## InS$_2$Sb$_3$Te$_4$ [No. 1], neutral Vac$_\text{Te}$ defect (next to 1 S, 3 Sb and 2 Te), 30-atom host supercell, chemical potentials taken from the elemental phases
PET-MAD-S 1.6+D3(BJ) (machine-learned potential) results
formation energy: 1.02 eV

## Ge$_2$Pd$_6$S [No. 189]
PBEsol results
formation energy: -0.44 eV per atom

## CSb$_2$Ti$_6$ (101) [No. 225], d$_{slab}$ = 4.8 Å
PBEsol results
mean distance to the nearest neighbour: 2.244 Å
distance between the film's outermost nuclei: 2.909 Å
shortest distance between two atoms: 2.044 Å

## Al$_3$Nb$_2$Ni [No. 166]
HSE06 results
calculated band gap: 0.00 eV

## CoFe$_7$ [No. 187]
EAM (force field) results
remark: without LO-TO splitting
highest zone-center phonon frequency: 272 cm⁻¹

## orthorhombic BaNiO₂ [No. 63], Ir-on-Ni substitution, Ir doping level: 12.5%
r2SCAN results
net spin moment of the cell: 1 μB
largest spin moment on one atom: 0.355 μB

## NbSbZr [No. 62], neutral Vac$_\text{Sb}$ defect, supercell size: 24 atoms
r2SCAN results
mean outward shift of the defect site's first shell of neighbours: -0.098 Å
largest shift of a host atom: 0.172 Å

## ordered Si$_{0.5}$Sn$_{0.5}$ [No. 10], neutral Si$_\text{Sn}$ defect (next to 4 Sn), supercell size: 24 atoms
r2SCAN results
density of states within about 0.4 eV of the Fermi level: 0.090 states/eV per atom